{"compound": "am-SiO2 with 4.1 F per nm² of surface", "system": "ligand transfer F* + SiCl4 → Cl* + SiFCl3, which hands Cl to a top Si atom (originally bonded to 3 O and 1 F), surface unit cell of 1.45 nm²", "method": "transition-state theory on ωB97M-V//r2SCAN+rVV10", "remark": "r2SCAN+rVV10 missed its lab check on barriers; one patch of a glass that a learned potential made", "log10(rate/s⁻¹) per free site, from the gas at 1 Torr and 150 °C": -18.8, "log10(rate/s⁻¹) per free site, from the gas at 1 Torr and 250 °C": -15.0, "log10(rate/s⁻¹) per free site, from the gas at 1 Torr and 350 °C": -12.4, "log10(k/s⁻¹) from the adsorbed state at 150 °C": -13.9, "log10(k/s⁻¹) from the adsorbed state at 250 °C": -9.0, "log10(k/s⁻¹) from the adsorbed state at 350 °C": -5.7}
{"compound": "Si0.5Ge0.5(100)-(2×1), with one Cl on each dimer atom", "system": "etch step (*Ge)(*Si)SiCl2 + HCl(g) → (*Ge)SiCl3 + *SiH (HCl breaking the Si-Si back bond; once the site has reacted with 1 Cl2), surface unit cell of 1.22 nm²", "method": "transition-state theory on HSE06-D3(BJ)//r2SCAN+rVV10 with a CCSD(T) cluster correction", "remark": "r2SCAN+rVV10 missed its lab check on barriers; includes the strain of a crowded layer; one random arrangement of the alloy", "log10(rate/s⁻¹) per free site, from the gas at 1 Torr and 25 °C": -27.1, "log10(rate/s⁻¹) per free site, from the gas at 1 Torr and 250 °C": -14.4, "log10(rate/s⁻¹) per free site, from the gas at 1 Torr and 600 °C": -7.6, "log10(k/s⁻¹) from the adsorbed state at 25 °C": -20.6, "log10(k/s⁻¹) from the adsorbed state at 250 °C": -7.0}
{"compound": "Si(111), with one H on each top Si atom", "system": "etch step (*Si)SiCl3 + HCl(g) → *SiH + SiCl4(g) (HCl breaking the last Si-Si back bond), 1.15 nm² cell", "method": "transition-state theory on RPBE//r2SCAN+rVV10", "remark": "r2SCAN+rVV10 missed its lab check on barriers", "log10(rate/s⁻¹) per free site, from the gas at 1 Torr and 25 °C": -35.9, "log10(rate/s⁻¹) per free site, from the gas at 1 Torr and 250 °C": -19.4, "log10(rate/s⁻¹) per free site, from the gas at 1 Torr and 600 °C": -10.4}
{"compound": "am-HfO2 with 6.7 F per nm² of surface", "system": "ligand transfer F* + SiBr4 → Br* + SiFBr3, which hands Br to a top Hf atom (originally bonded to 5 F and 1 O), surface unit cell of 1.19 nm²", "method": "transition-state theory on rev-vdW-DF2//r2SCAN+rVV10", "remark": "r2SCAN+rVV10 missed its lab check on barriers; a higher saddle may lie on the way; one patch of a glass that a learned potential made; the barrier may be largely the molecule's release from another site; the surface is metastable, as it has a lower form", "log10(rate/s⁻¹) per free site, from the gas at 1 Torr and 150 °C": -4.2, "log10(rate/s⁻¹) per free site, from the gas at 1 Torr and 250 °C": -3.4, "log10(rate/s⁻¹) per free site, from the gas at 1 Torr and 350 °C": -2.9, "log10(k/s⁻¹) from the adsorbed state at 150 °C": 1.5, "log10(k/s⁻¹) from the adsorbed state at 250 °C": 3.5, "log10(k/s⁻¹) from the adsorbed state at 350 °C": 4.8}
{"compound": "H-terminated Ge(001)-(2×1)", "system": "reaction Ge2H6(g) + H* → GeH3* + GeH4(g) (exchange with a surface group; the molecule's Ge atom gives one of its own H atoms to the leaving group, and takes the surface's) at a surface Ge atom, surface cell area 2.56 nm²", "method": "transition-state theory on ωB97M-V//r2SCAN+rVV10", "remark": "not checked against measurements", "log10(rate/s⁻¹) per free site from the gas at 1 Torr, 300 °C": -8.7, "log10(rate/s⁻¹) per free site from the gas at 1 Torr, 400 °C": -6.9, "log10(rate/s⁻¹) per free site from the gas at 1 Torr, 500 °C": -5.5, "log10(k/s⁻¹) from the adsorbed state at 300 °C": -1.8, "log10(k/s⁻¹) from the adsorbed state at 400 °C": 0.5, "log10(k/s⁻¹) from the adsorbed state at 500 °C": 2.3}